Computed values

Crystal & System & Functional & Remark & Valence-band edge referenced to that of the wurtzite film, with anion-site alignment [eV] & Conduction-band minimum (CBM) position vs. that of the WZ film, with energies lined up at the anions [eV] \\
\hline
GaN:In (16.7 cat%), layered hexagonal structure with the layers fixed flat & clamped to the wurtzite phase's (0001) plane at +2% biaxial strain, one quasi-random Ga40In8N48 cell & HSE06 on r2SCAN+rVV10 geometries & not checked against measurements & 0.20 & 0.27 \\
GaN:In (8.33 cat%), layered hexagonal structure with the layers fixed flat & clamped to the wurtzite phase's (0001) plane at +3% biaxial strain, one quasi-random Ga44In4N48 cell & HSE06 on r2SCAN+rVV10 geometries & not checked against measurements & 0.28 & 0.32 \\
(Mg, Zr) co-doped layered hexagonal GaN with 16.7% Mg and 16.7% Zr on the cation sites, layers held flat & clamped to the wurtzite phase's (0001) plane at +2% biaxial strain, one quasi-random Ga32Mg8Zr8N48 cell & HSE06 on r2SCAN+rVV10 geometries & not checked against measurements & 0.49 & 0.07 \\
(Ca, Hf) co-doped layered hexagonal AlN with 8.33% Ca and 8.33% Hf on the cation sites, layers held flat & clamped to the wurtzite phase's (0001) plane at -2% biaxial strain, one quasi-random Al40Ca4Hf4N48 cell & HSE06 on r2SCAN+rVV10 geometries & not checked against measurements & 0.78 & 0.28 \\